[transition-state theory on HSE06-D3(BJ)//r2SCAN+rVV10 with a ωB97M-V cluster correction] OH-terminated α-cristobalite SiO2(101) with 4.9 OH nm⁻² as single silanols, reaction Y-O-H* + AlMe3 → Y-O-AlMe2* + CH4 (next cycle's ligand exchange; following O-H* + YCp3 → O-Y(C5H5)2* + CpH and then O-Y(C5H5)2* + H2O → O-Y(C5H5)(OH)* + CpH and then O-Y(C5H5)(OH)* + H2O → O-Y(OH)2* + CpH; the grafted Y is bonded to three O and one OH of the surface), 1.63 nm² cell (remark: r2SCAN+rVV10 missed its lab check on barriers; a surface group had already gained or lost an atom, unlike in the equation; the starting fragment isn't quite the equation's): log10 of the rate constant (s⁻¹) for reaction from the adsorbed state at 100 °C = -4.4, log10 of the rate constant (s⁻¹) for reaction from the adsorbed state at 200 °C = -0.7, log10 of the rate constant (s⁻¹) for reaction from the adsorbed state at 300 °C = 1.7, log10 of the rate constant (s⁻¹) for reaction from the adsorbed state at 400 °C = 3.4
[transition-state theory on HSE06-D3(BJ)//r2SCAN+rVV10] β-phase Si3N4(0001) with surface group densities of 6.0 nm⁻² (NH2) and 6.0 nm⁻² (NH), reaction Cr(CO)6 → Cr(CO)5* + CO (neutral ligand's displacement), 1.50 nm² cell (remark: not checked against measurements): log10 of the rate constant in s⁻¹ from the adsorbed state at 300 °C = -0.7, log10 of the rate constant in s⁻¹ from the adsorbed state at 400 °C = 1.4